Calculated properties

According to r²SCAN, monoclinic Zr8Te2S (C2/m) has a plasma frequency of 2.40 eV, an rms Fermi velocity ⟨v_F²⟩^(1/2) of 2.79 ×10⁵ m/s, a product of electrical resistivity ρ and carrier mean free path λ of 26.3 ×10⁻¹⁶ Ω m², a minimum plasma energy ħω_p of 1.90 eV, a maximum Drude plasma frequency of 2.73 eV and a product of resistivity and electron mean free path along the most favourable axis of 21.7 ×10⁻¹⁶ Ω m².

According to r²SCAN, hexagonal Zr3IrAl3Si2 (P-62m) has a plasma frequency of 2.72 eV, an rms Fermi velocity ⟨v_F²⟩^(1/2) of 3.02 ×10⁵ m/s, a product of electrical resistivity ρ and carrier mean free path λ of 24.1 ×10⁻¹⁶ Ω m², a minimum plasma energy ħω_p of 1.85 eV, a maximum Drude plasma frequency of 3.06 eV and a product of resistivity and electron mean free path along the most favourable axis of 20.2 ×10⁻¹⁶ Ω m².

According to r²SCAN, hexagonal NiS (P6_3/m) has a plasma frequency of 3.02 eV, an rms Fermi velocity ⟨v_F²⟩^(1/2) of 3.66 ×10⁵ m/s, a product of electrical resistivity ρ and carrier mean free path λ of 20.5 ×10⁻¹⁶ Ω m², a minimum plasma energy ħω_p of 2.43 eV, a maximum Drude plasma frequency of 3.93 eV and a product of resistivity and electron mean free path along the most favourable axis of 11.6 ×10⁻¹⁶ Ω m².

At the r²SCAN level, cubic Zr4Rh12P (Im-3m) shows a plasma frequency of 4.00 eV, an rms Fermi velocity ⟨v_F²⟩^(1/2) of 3.45 ×10⁵ m/s and a product of electrical resistivity ρ and carrier mean free path λ of 12.4 ×10⁻¹⁶ Ω m².

According to r²SCAN, orthorhombic Zr2Cu4Zn5 (Fmmm) has a plasma frequency of 3.09 eV, an rms Fermi velocity ⟨v_F²⟩^(1/2) of 4.61 ×10⁵ m/s, a product of electrical resistivity ρ and carrier mean free path λ of 25.4 ×10⁻¹⁶ Ω m², a minimum plasma energy ħω_p of 2.27 eV, a maximum Drude plasma frequency of 3.59 eV and a product of resistivity and electron mean free path along the most favourable axis of 19.0 ×10⁻¹⁶ Ω m².

At the r²SCAN level, Ba2Au2SnP (P-6m2) shows a plasma frequency of 3.16 eV, an rms Fermi velocity ⟨v_F²⟩^(1/2) of 4.61 ×10⁵ m/s, a product of electrical resistivity ρ and carrier mean free path λ of 32.5 ×10⁻¹⁶ Ω m², a minimum plasma energy ħω_p of 0.47 eV, a maximum Drude plasma frequency of 3.85 eV and a product of resistivity and electron mean free path along the most favourable axis of 22.3 ×10⁻¹⁶ Ω m².

At the r²SCAN level, Sr3Al2Ge4 (C2/m) shows a plasma frequency of 3.69 eV, an rms Fermi velocity ⟨v_F²⟩^(1/2) of 5.87 ×10⁵ m/s, a product of electrical resistivity ρ and carrier mean free path λ of 22.3 ×10⁻¹⁶ Ω m², a minimum plasma energy ħω_p of 2.08 eV, a maximum Drude plasma frequency of 4.58 eV and a product of resistivity and electron mean free path along the most favourable axis of 14.8 ×10⁻¹⁶ Ω m².

According to r2SCAN+rVV10, Mn2CrS6 (C2/m) has a plasma frequency of 1.64 eV, an rms Fermi velocity ⟨v_F²⟩^(1/2) of 2.52 ×10⁵ m/s, a product of electrical resistivity ρ and carrier mean free path λ of 49.2 ×10⁻¹⁶ Ω m², a minimum plasma energy ħω_p of 1.17 eV, a maximum Drude plasma frequency of 2.19 eV and a product of resistivity and electron mean free path along the most favourable axis of 27.4 ×10⁻¹⁶ Ω m².

At the r²SCAN level, Sc5TiAs6 (C2/m) shows a plasma frequency of 3.13 eV, an rms Fermi velocity ⟨v_F²⟩^(1/2) of 5.54 ×10⁵ m/s, a product of electrical resistivity ρ and carrier mean free path λ of 28.5 ×10⁻¹⁶ Ω m², a minimum plasma energy ħω_p of 3.00 eV, a maximum Drude plasma frequency of 3.25 eV and a product of resistivity and electron mean free path along the most favourable axis of 26.2 ×10⁻¹⁶ Ω m².

At the r²SCAN level, orthorhombic FeCo (Amm2) shows a plasma frequency of 6.88 eV, an rms Fermi velocity ⟨v_F²⟩^(1/2) of 6.17 ×10⁵ m/s, a product of electrical resistivity ρ and carrier mean free path λ of 8.27 ×10⁻¹⁶ Ω m², a minimum plasma energy ħω_p of 6.72 eV, a maximum Drude plasma frequency of 6.97 eV and a product of resistivity and electron mean free path along the most favourable axis of 7.72 ×10⁻¹⁶ Ω m².

At the r²SCAN level, tetragonal HfCoGe2 (P4/nmm) shows a plasma frequency of 3.69 eV, an rms Fermi velocity ⟨v_F²⟩^(1/2) of 4.50 ×10⁵ m/s, a product of electrical resistivity ρ and carrier mean free path λ of 17.8 ×10⁻¹⁶ Ω m², a minimum plasma energy ħω_p of 3.26 eV, a maximum Drude plasma frequency of 3.88 eV and a product of resistivity and electron mean free path along the most favourable axis of 16.4 ×10⁻¹⁶ Ω m².

At the r²SCAN level, tetragonal Hf2Ru3In (P4/mmm) shows a plasma frequency of 4.52 eV, an rms Fermi velocity ⟨v_F²⟩^(1/2) of 6.03 ×10⁵ m/s, a product of electrical resistivity ρ and carrier mean free path λ of 15.4 ×10⁻¹⁶ Ω m², a minimum plasma energy ħω_p of 4.51 eV, a maximum Drude plasma frequency of 4.52 eV and a product of resistivity and electron mean free path along the most favourable axis of 13.9 ×10⁻¹⁶ Ω m².

At the r²SCAN level, orthorhombic La2MnGe3 (Fmmm) shows a plasma frequency of 1.78 eV, an rms Fermi velocity ⟨v_F²⟩^(1/2) of 2.61 ×10⁵ m/s, a product of electrical resistivity ρ and carrier mean free path λ of 42.0 ×10⁻¹⁶ Ω m², a minimum plasma energy ħω_p of 1.71 eV, a maximum Drude plasma frequency of 1.89 eV and a product of resistivity and electron mean free path along the most favourable axis of 37.0 ×10⁻¹⁶ Ω m².

At the r²SCAN level, orthorhombic Ni2IrPd (Pmmm) shows a plasma frequency of 3.97 eV, an rms Fermi velocity ⟨v_F²⟩^(1/2) of 2.88 ×10⁵ m/s, a product of electrical resistivity ρ and carrier mean free path λ of 9.98 ×10⁻¹⁶ Ω m², a minimum plasma energy ħω_p of 2.96 eV, a maximum Drude plasma frequency of 4.71 eV and a product of resistivity and electron mean free path along the most favourable axis of 7.71 ×10⁻¹⁶ Ω m².

At the r²SCAN level, Nb12Rh3Ir (Pmmm) shows a plasma frequency of 3.76 eV, an rms Fermi velocity ⟨v_F²⟩^(1/2) of 4.16 ×10⁵ m/s, a product of electrical resistivity ρ and carrier mean free path λ of 15.3 ×10⁻¹⁶ Ω m², a minimum plasma energy ħω_p of 3.72 eV, a maximum Drude plasma frequency of 3.80 eV and a product of resistivity and electron mean free path along the most favourable axis of 15.0 ×10⁻¹⁶ Ω m².

At the r²SCAN level, tetragonal LaNbRuGe2 (I-4m2) shows a plasma frequency of 2.88 eV, an rms Fermi velocity ⟨v_F²⟩^(1/2) of 3.04 ×10⁵ m/s, a product of electrical resistivity ρ and carrier mean free path λ of 19.6 ×10⁻¹⁶ Ω m², a minimum plasma energy ħω_p of 2.75 eV, a maximum Drude plasma frequency of 2.95 eV and a product of resistivity and electron mean free path along the most favourable axis of 19.0 ×10⁻¹⁶ Ω m².